| Compound | Space group | Case | Functional | Reaction energy for hydrolysis to HF [eV per H₂O] |
|---|---|---|---|---|
| EuMg3(BF4)8 | P-1 | anion: F | r2SCAN+rVV10 | 0.06 |